DFT results

r2SCAN meta-GGA gives an O atom (bonded to 2 Ga and 1 Zn; 2.98 Å from the defect) at an O vacancy (charge +2; the missing O was bonded to 1 In and 2 Ga; nearest metals Ga at 1.9 Å, Ga at 2.0 Å, In at 2.6 Å, In at 3.0 Å and Zn at 3.5 Å) in low-density non-crystalline InGaZnO4 (mass density 5.24 g/cm³) (remark: such values missed their lab check; a learned potential made the glass) a quadrupole coupling C_Q of ¹⁷O of 7.04 MHz and a field-gradient asymmetry η of 0.24.
transition-state theory on rev-vdW-DF2//r2SCAN+rVV10 predicts that the reaction [C4H9O3P]H* + Mo(NtBu)2(NMe2)2 → [C4H9O3P]Mo(NtBu)2(NMe2)* + HNMe2 (Mo(NtBu)2(NMe2)2 = bis(tert-butylimido)bis(dimethylamido)molybdenum) at a full inhibitor layer of butylphosphonic acid (bound by BuPO3H2 + OH* → PC4H10O3* + H2O; 3.4 per nm²) on a-SiO2 with a surface OH coverage of 4.1 per nm² (1.45 nm² cell, gas at 10 Pa) (remark: not checked against measurements; from a constrained structure, not a true saddle; one patch of a glass that a learned potential made; the slab has a lower form; with estimated vibrations) has a log10 of the net rate per site in s⁻¹, ignoring competing reactions (150 °C) of -0.7, a log10 of the net rate per site in s⁻¹, ignoring competing reactions (250 °C) of -2.0 and a log10 of the net rate per site in s⁻¹, ignoring competing reactions (350 °C) of -2.9.